formula & system & method & remark & result \\
\hline
magnesium oxide & Ga atom occupying a Mg lattice site adjacent to a Ga atom occupying a Mg lattice site, charge +1, spin 1/2, about C2v symmetry, nucleus: Mg with 6 O at 2.05 to 2.13 Å, 4.32 Å from the atom with the most spin, mean of 2 alike & HSE06 & this charge is never the stable one & ²⁵Mg quadrupolar coupling constant C_Q -3.13 MHz; EFG asymmetry (V_xx − V_yy)/V_zz 0.50; local spin population from Voronoi analysis 0.009 electrons; PAW-sphere s spin population of the atom 0.003 electrons; N_p↑ − N_p↓ in the atom's PAW sphere 0.001 electrons; N_d↑ − N_d↓ in the atom's PAW sphere 0.001 electrons \\
theta-alumina & Mg atom occupying an Al lattice site adjacent to a F atom occupying an O lattice site, charge -1, spin 1/2, on the O site with 3 Al at a mean 1.83 Å and the Al site with 6 O at a mean 1.93 Å, about C1 symmetry, nucleus: Mg with 5 O at 1.97 to 2.16 Å and 1 F at 2.14 Å, part of the defect, 3.23 Å from the atom with the most spin & r²SCAN on HSE06 geometries & this charge is never the stable one & ²⁵Mg quadrupolar coupling constant C_Q 11.3 MHz; local spin population from Voronoi analysis 0.021 electrons \\